Simulation summary

compound & symmetry & functional & result \\
\hline
intermetallic Y$_{2}$Pd$_{3}$Al$_{9}$ & C2/c & r²SCAN & mean Bader charge (Y) 1.44 e; mean Bader charge (Pd) -3.46 e; mean Bader charge (Al) 0.83 e \\
intermetallic BaSrSn$_{3}$ & Cmcm & r²SCAN & mean Bader charge (Ba) 1.28 e; mean Bader charge (Sr) 1.35 e; mean Bader charge (Sn) -0.88 e \\